Simulation summary

| compound | symmetry | system | method | remark | result |
|---|---|---|---|---|---|
| rhombohedral perovskite lanthanum aluminate | - | Ce substitutional on Al (CeAl) | HSE | less sure for a partly filled d or f shell; r2SCAN misplaces the host's 4f levels; the host's gap may be too narrow; not checked against measurements | (+/0) charge transition level above the VBM 4.17 eV; (+/0) charge transition level below the CBM 1.30 eV |
| wurtzite gallium nitride | - | Ge substitutional on Ga paired with a Ca substitutional on Ga (GeGa–CaGa), most stable geometry for each charge state | HSEsol | its two charges lie on unlike sites or axes; not checked against measurements | (+/0) charge transition level above the VBM 0.14 eV; pressure coefficient of the energy separation from the VBM up to the (+1/0) level -2 meV/GPa; pressure coefficient of the (+1/0) transition level relative to the conduction band, as depth below the CBM 39 meV/GPa |
| ordered Hf$_{0.5}$Zr$_{0.5}$O$_2$ | Pc | H interstitial paired with a W substitutional on Hf ($\mathrm{H_{i}}$–$\mathrm{W_{Hf}}$), net magnetization 2 μB (q = +1), 1 μB (q = 0), metastable geometry for q = 0 | HSE | - | (+/0) charge transition level above the VBM 4.92 eV; (+/0) charge transition level below the CBM 0.70 eV |
| m-zirconia | - | Sc substitutional on Zr paired with a N substitutional on O (ScZr–NO), most stable geometry for each charge state | DD-r²SCAN | the spin is unsure; not checked against measurements | (2+/+) charge transition level above the VBM 1.98 eV; pressure coefficient of the energy separation from the VBM up to the (+2/+1) level 10 meV/GPa; pressure coefficient of the (+2/+1) transition level relative to the conduction band, as depth below the CBM -8 meV/GPa |
| 3C-silicon carbide | F$\bar{4}$3m | antisite C on the Si sublattice paired with an Al substitutional on Si (CSi–AlSi), most stable geometry for each charge state | HSE | not checked against measurements | (+/0) charge transition level above the VBM 0.00 eV; pressure coefficient of the energy separation from the VBM up to the (+1/0) level -22 meV/GPa; pressure coefficient of the (+1/0) transition level relative to the conduction band, as depth below the CBM 19 meV/GPa |
| ordered Mg$_{0.25}$Zn$_{0.75}$Se | P$\bar{4}$3m | Ge substitutional on Mg (GeMg), ordered phase of the alloy | DD-RSH-CAM | a charge may not be stable | (2+/+) charge transition level above the VBM 1.78 eV; (2+/+) charge transition level below the CBM 1.59 eV; (+/0) charge transition level above the VBM 1.96 eV; (+/0) charge transition level below the CBM 1.41 eV |
| diamond cubic silicon | Fd$\bar{3}$m | Pt substitutional paired with an In substitutional (PtSi–InSi), N↑ − N↓ equivalent to 1 μB at q = 0 and 0 μB at q = -1 | HISS | this method missed its lab check | (0/-) charge transition level above the VBM 0.84 eV; (0/-) charge transition level below the CBM 0.59 eV |
| zinc-blende gallium arsenide | F$\bar{4}$3m | Au substitutional on Ga (AuGa), N↑ − N↓ equivalent to 3 μB at q = +1 and 2 μB at q = 0 | DD-r²SCAN | the spin is unsure | (+/0) charge transition level above the VBM 0.00 eV; (+/0) charge transition level below the CBM 1.34 eV |
| α-alumina | - | Cu substitutional on Al (CuAl), N↑ − N↓ equivalent to 2 μB at q = 0 and 1 μB at q = -1 | r²SCAN | this method missed its lab check | (0/-) charge transition level above the VBM 2.36 eV; (0/-) charge transition level below the CBM 4.79 eV |
| zinc-blende cadmium telluride | - | Ru substitutional on Cd (RuCd), net magnetization 1 μB (q = +1), 2 μB (q = 0), metastable geometry for q = 0 | HISS | a lower electronic state was found; this method missed its lab check | (+/0) charge transition level above the VBM 0.45 eV; (+/0) charge transition level below the CBM 1.39 eV |
| ordered PbZr$_{0.5}$Ti$_{0.5}$O$_3$ | R3m | Ir substitutional on Ti (IrTi) | HSE | spin-orbit coupling matters here, and is left out; less sure for a partly filled d or f shell; a charge may not be stable; the host's gap is unsure | (3+/2+) charge transition level above the VBM 0.00 eV; (3+/2+) charge transition level below the CBM 3.92 eV |
| wurtzite AlN | P63mc | B on Al's site next to interstitial H, net spin 1 μB at charge 0 and 0 μB at charge -1, in a metastable form at charge 0 | r²SCAN | one charge is never the lowest (negative U); this method missed its lab check | (0/-) charge transition level above the VBM 1.35 eV; (0/-) charge transition level below the CBM 3.55 eV |